DFT (r2SCAN) predicts that GaZr4P2Te4 (Pmma, orthorhombic) has a volumetric mass density of 5.91 g/cm3, a ΔE vs. competing phases of 39 meV atom⁻¹, a crystal binding energy relative to isolated atoms of 4.90 eV/atom and a N(E_F) of 0.38 per eV per atom.

r2SCAN+U gives Ca3Mn2Si4O14 (C2/c, monoclinic) a volumetric mass density of 3.46 g/cm3 and a ΔE vs. competing phases of 7 meV atom⁻¹.

r2SCAN+rVV10 predicts that ZnBe3Se4 (Pmm2, orthorhombic) has a volumetric mass density of 4.63 g/cm3, a ΔE vs. competing phases of 17 meV atom⁻¹ and a crystal binding energy relative to isolated atoms of 3.92 eV/atom.

r2SCAN+U+rVV10 gives nickel(II) metavanadate (C2/m, monoclinic) a volumetric mass density of 4.44 g/cm3 and a ΔE vs. competing phases of 11 meV atom⁻¹.

r2SCAN+rVV10 predicts that Sr2BiO4 (Pbam, orthorhombic) has a volumetric mass density of 6.65 g/cm3, a ΔE vs. competing phases of 33 meV atom⁻¹, a crystal binding energy relative to isolated atoms of 4.87 eV/atom and a N(E_F) of 0.29 per eV per atom.

r2SCAN+rVV10 predicts that B2C17N5 (Cm, monoclinic) has a volumetric mass density of 2.35 g/cm3, a ΔE vs. competing phases of 106 meV atom⁻¹, a crystal binding energy relative to isolated atoms of 7.12 eV/atom and a N(E_F) of 0.02 per eV per atom.

r2SCAN+rVV10 predicts that CdBeTe2 (I-42d, tetragonal) has a volumetric mass density of 5.63 g/cm3, a ΔE vs. competing phases of 18 meV atom⁻¹ and a crystal binding energy relative to isolated atoms of 3.03 eV/atom.

DFT (r2SCAN) gives Y2AcSe4 (Cmcm, orthorhombic) a volumetric mass density of 6.11 g/cm3, a ΔE vs. competing phases of 11 meV atom⁻¹, a crystal binding energy relative to isolated atoms of 5.36 eV/atom and a N(E_F) of 0.29 per eV per atom.